Computed values

| formula | symmetry | method | remark | ΔE_mix vs. Cm Sn₂SiSe₄ and Cm Sn₂SiS₄ [meV per atom] |
|---|---|---|---|---|
| Sn₂SiSeS₃ | Cm | HSE06 | doubtful: the cell and its end members may not have kept one structure | -2.065 |